PBEsol run on N diffusion in bulk hcp Ti (remark: the same calculation in r2SCAN missed its lab check) finished: hopping barrier of interstitial N = 2.39 eV
RPBE run on N diffusion along the Σ9 (114)[1-10] symmetric tilt grain boundary in bcc W (remark: the same calculation in r2SCAN missed its lab check) finished: energy barrier for interstitial nitrogen migration parallel to [1-10] = 0.89 eV, energy barrier for interstitial nitrogen migration parallel to [22-1] = 2.74 eV
PBEsol run on N diffusion along the coincidence interface of Ru(0001) with N-terminated WC-type TaN(0001), matched at 16:13 surface cells, rotated by 13.9°, TaN strained by 2.2% and 2.2% (remark: the same calculation in r2SCAN missed its lab check; an idealized interface; some host atoms leave their sites in the lowest form) finished: energy barrier for interstitial nitrogen migration parallel to [2-1-10] = 1.32 eV, energy barrier for interstitial nitrogen migration parallel to [01-10] = 1.32 eV
PBEsol run on N diffusion along the coincidence interface of W(001) with TiN(001), matched at 8:9 surface cells, rotated by 45°, TiN strained by -0.2% and -0.2% (remark: the same calculation in r2SCAN missed its lab check; an idealized interface) finished: energy barrier for interstitial nitrogen migration parallel to [010] = 2.37 eV, energy barrier for interstitial nitrogen migration parallel to [-100] = 2.37 eV
r2SCAN run on N diffusion along the coincidence interface of Cu(111) with bcc Ta(110), matched at 14:10 surface cells, rotated by 10.2°, Ta strained by 3.1% and -2.7% (remark: this method missed its lab check; an idealized interface; the defect probably lies lower away from the interface) finished: energy barrier for interstitial nitrogen migration parallel to [-101] = 1.44 eV, energy barrier for interstitial nitrogen migration parallel to [1-21] = 1.44 eV